{"compound": "Ag2CO3", "space_group": "C2/m, no. 12", "method": "optB86b-vdW", "magnetic moment [μB per atom]": 0.00}